Simulation summary

| Formula | Space group | System | Method | Remark | CBM depth below vacuum [eV] | measured |
|---|---|---|---|---|---|---|
| YBi₂SbS₆ | #8 | isolated sheet, 2 ML | HSE06@PBE | doubtful | 4.61 | - |
| MgZnTe2 | R3m | (11-20) surface, 6.6 Å film | PBEsol | - | 3.64 | - |
| moganite (silicon dioxide) | #15 | (0 0 1) slab, 3.4 Å thick film | PBEsol | - | 3.68 | SiO2 (amorphous): electron affinity 0.9 eV (300 K, approximate) |
| AlBN₂ | - | (112̄0) slab, parent-cubic {110} orientation, with a thickness of about 9 Å | PBEsol | - | 2.67 | - |
| ZrTiO₄ (zirconium titanate) | #5 | (1 0 0) slab, 4.9 Å thick film | PBEsol | - | 4.04 | - |
| BN (boron nitride) | #216 | (1 1 0) slab, 7.6 Å thick film | HSE06 | - | 3.62 | BN (cubic, F-43m): electron affinity -0.3 eV |
| HfO₂ (hafnium dioxide) | #137 | (1 0 0) slab, 8.9 Å thick film | HSE06@PBE | - | 1.39 | HfO2 (phase not stated): electron affinity 2.7 eV |
| 3R-molybdenum(IV) sulfide | - | isolated sheet, 2 ML | LDA | doubtful | 4.24 | MoS2 (P63/mmc): electron affinity 4 eV |
| Rb₃Bi(0001) surface | #194 | 5.8 Å thick film | PBE | - | 2.00 | - |
| zincblende aluminum nitride(1 1 0) surface | - | 12.4 Å thick film | PBE+D3 | - | 2.85 | AlN (phase not stated): electron affinity 1.9 eV (clean surface, approximate) |
| In₂Ga₃As₅(112̄0) surface | #160 | 4.1 Å thick film | LDA | - | 3.78 | - |
| Sb₄Se₃Te₃(0 1 0) surface | #12 | 6.2 Å thick film | PBEsol | - | 4.74 | - |
| Sb₄S₃Te₃(0 1 0) surface | #12 | 8.2 Å thick film | PBEsol | - | 3.94 | - |
| TiSnAs₂Te₂(1 0 0) surface | #44 | 3.6 Å thick film | PBE | - | 4.28 | - |
| MgZn₄SSe₄(112̄0) surface | #160 | 6.1 Å thick film | BLYP | - | 3.10 | - |
| Zn₂NCl(0 1 0) surface | #33 | 10.9 Å thick film | PBE | - | 4.09 | - |
| CuPt-ordered InGaSb₂(112̄0) surface | - | 9.1 Å thick film | r2SCAN | - | 3.90 | - |
| Bi5SbSeTe8 | Cm | sheet, 1 layer | rev-vdW-DF2 | - | 4.39 | - |
| MgO (magnesia) | #225 | (1 1 0) slab, 4.5 Å thick film | PBE+D3(BJ) | - | 3.29 | MgO (rocksalt, Fm-3m): electron affinity 0.85 eV (300 K) |
| antifluorite lithium selenide(1 1 1) surface | - | 10.3 Å thick film | LDA | - | 1.58 | - |
| Si3C2Ge | Imm2 | (100) surface, 9.4 Å film | PBE | - | 4.70 | - |
| LaCuOSe (lanthanum copper oxyselenide) | #129 | (1 0 0) slab, 6.0 Å thick film | PBEsol | - | 2.38 | - |
| AgInTe₂ (silver indium telluride) | #122 | (1 1 0) slab, 6.8 Å thick film | PBE | - | 4.10 | - |
| GaSe (gallium(II) selenide) | #12 | isolated sheet, 1-layer slab | rev-vdW-DF2 | - | 3.90 | GaSe (phase not stated): electron affinity 3.35 eV |